DFT results

Cu₂In₂MgS₅ in P1, chemically ordered, P1 by r²SCAN → V/N 21.5 Å³/atom
Fe6Al2O in Fm-3m, spins 120° order by GGA-PBEsol → magnetic moment per atom 0.00 Bohr magnetons per atom
Mn₃Zn₁₁ in Immm, biaxial ε_∥ = -2%, (001) plane by r²SCAN → magnetic moment per atom 0.75 Bohr magnetons per atom
Cu₄S₄Zr in I4̄2m by HSE → calculated minimum direct band gap 2.946 eV, median optical transition energy 5.418 eV
TaV₈Zr₃ in R3m by HSE → calculated energy gap 0.00 eV
S₂SeTeW₂ in P3m1, biaxial ε_∥ = -2%, (0001) plane by PBE0@PBE → calculated minimum direct band gap 2.635 eV
Al₄Ba₂Ga₃Ge in P4̄m2, biaxial ε_∥ = +1.5%, (001) plane by r2SCAN+SOC → density of states N(E) averaged over approximately E_F ± 0.2 eV 0.216 states/eV per atom, elastic strain energy 3.427 meV atom⁻¹, average in-plane normal stress (+ tensile, − compressive) 1.548 GPa
Cu4In2Al2S6TeSe in P1, at 0.5 GPa by r2SCAN0 → calculated minimum direct band gap 2.797 eV